{"formula": "FeCo5Ni12", "sg": "Cmmm", "xc": "MEAM (force field)", "min. optical phonon freq. at Γ (imag. as negative) [cm-1]": 114.0}
{"formula": "IrPTe", "sg": "No. 29", "xc": "PET-OMAD-S (machine-learned potential)", "min. optical phonon freq. at Γ (imag. as negative) [cm-1]": 104.4}
{"formula": "PtCo4Ir3", "sg": "No. 99", "xc": "DFT-PBEsol", "min. optical phonon freq. at Γ (imag. as negative) [cm-1]": 65.27}
{"formula": "Zn4CdMgO6", "sg": "No. 12", "xc": "MACE-MPA-0 (machine-learned potential)", "min. optical phonon freq. at Γ (imag. as negative) [cm-1]": 64.83}
{"formula": "HfTiCrN3", "sg": "No. 156", "xc": "DFT-PBEsol", "remark": "not the ground state", "min. optical phonon freq. at Γ (imag. as negative) [cm-1]": 135.6}
{"formula": "RhNbTaTi", "sg": "No. 99", "xc": "DFT-PBEsol", "min. optical phonon freq. at Γ (imag. as negative) [cm-1]": 126.5}
{"formula": "MnFeS3", "sg": "P21/m", "xc": "DFT-PBEsol", "min. optical phonon freq. at Γ (imag. as negative) [cm-1]": 121.3}
{"formula": "SnCdCl6", "sg": "No. 148", "xc": "MACE-MPA-0 (machine-learned potential)", "min. optical phonon freq. at Γ (imag. as negative) [cm-1]": 56.14}
{"formula": "Ir5VNb4", "sg": "No. 123", "xc": "PET-MAD-S 1.6 (machine-learned potential)", "min. optical phonon freq. at Γ (imag. as negative) [cm-1]": 43.73}
{"formula": "AlGa5N3As3", "sg": "No. 157", "xc": "PET-MAD-S 1.6 (machine-learned potential)", "min. optical phonon freq. at Γ (imag. as negative) [cm-1]": 94.11}
{"formula": "Ru5Y6Mg", "sg": "No. 71", "xc": "DFT-PBEsol", "min. optical phonon freq. at Γ (imag. as negative) [cm-1]": 86.39}
{"formula": "NbFrF6", "sg": "No. 148", "xc": "DFT-r2SCAN", "min. optical phonon freq. at Γ (imag. as negative) [cm-1]": 61.14}
{"formula": "YK2O6I", "sg": "No. 225", "xc": "DFT-PBEsol", "min. optical phonon freq. at Γ (imag. as negative) [cm-1]": 95.17}
{"formula": "InPd8", "sg": "No. 139", "xc": "PET-OMAD-S (machine-learned potential)", "min. optical phonon freq. at Γ (imag. as negative) [cm-1]": 119.7}
{"formula": "TaNb2Mo2Si10", "sg": "Fmmm", "xc": "DFT-PBEsol", "min. optical phonon freq. at Γ (imag. as negative) [cm-1]": 94.93}
{"formula": "FeLiN", "sg": "No. 31", "xc": "MACE-MPA-0 (machine-learned potential)", "min. optical phonon freq. at Γ (imag. as negative) [cm-1]": 75.60}
{"formula": "Y2Sc2AlN5", "sg": "C2/m", "xc": "PET-OMAD-S (machine-learned potential)", "min. optical phonon freq. at Γ (imag. as negative) [cm-1]": -121.8}
{"formula": "HfSeHBr", "sg": "No. 160", "xc": "rVV10", "min. optical phonon freq. at Γ (imag. as negative) [cm-1]": 111.7}
{"formula": "Sn4ZnRh2", "sg": "No. 166", "xc": "PET-OMat-S (machine-learned potential)", "min. optical phonon freq. at Γ (imag. as negative) [cm-1]": 50.53}
{"formula": "Y5Bi4Te", "sg": "I4/m", "xc": "DFT-PBEsol", "min. optical phonon freq. at Γ (imag. as negative) [cm-1]": 46.72}
{"formula": "Cr5V3", "sg": "No. 123", "xc": "PET-OMat-S (machine-learned potential)", "min. optical phonon freq. at Γ (imag. as negative) [cm-1]": 78.17}
{"formula": "LiBa2CuP2", "sg": "P-6m2", "xc": "DFT-PBEsol", "min. optical phonon freq. at Γ (imag. as negative) [cm-1]": 67.63}
{"formula": "Ni6Fe5Mn", "sg": "No. 12", "xc": "DFT-PBEsol", "min. optical phonon freq. at Γ (imag. as negative) [cm-1]": 129.9}
{"formula": "YGaI4", "sg": "C2/m", "xc": "rVV10", "min. optical phonon freq. at Γ (imag. as negative) [cm-1]": 34.38}
{"formula": "AlGa2Co3", "sg": "No. 123", "xc": "DFT-PBEsol", "min. optical phonon freq. at Γ (imag. as negative) [cm-1]": 135.0}
{"formula": "Sc3Ru2Co", "sg": "P4/mmm", "xc": "MACE-MPA-0 (machine-learned potential)", "min. optical phonon freq. at Γ (imag. as negative) [cm-1]": 86.74}
{"formula": "RuW2Ta3", "sg": "No. 123", "xc": "DFT-PBEsol", "min. optical phonon freq. at Γ (imag. as negative) [cm-1]": 80.81}
{"formula": "ordered Hg0.4Zn0.6Te", "sg": "No. 8", "xc": "SevenNet-l3i5 (machine-learned potential)", "min. optical phonon freq. at Γ (imag. as negative) [cm-1]": 22.91}
{"formula": "Cu2PtCo", "sg": "No. 99", "xc": "DFT-r2SCAN", "min. optical phonon freq. at Γ (imag. as negative) [cm-1]": 107.0}
{"formula": "Y3Cu2Zn4", "sg": "C2/m", "xc": "MACE-MPA-0 (machine-learned potential)", "min. optical phonon freq. at Γ (imag. as negative) [cm-1]": 30.76}
{"formula": "Hf4InGaN2", "sg": "P-6m2", "xc": "DFT-PBEsol", "min. optical phonon freq. at Γ (imag. as negative) [cm-1]": 54.39}
{"formula": "TaZrC", "sg": "No. 12", "xc": "PET-MAD-S 1.6 (machine-learned potential)", "min. optical phonon freq. at Γ (imag. as negative) [cm-1]": 134.7}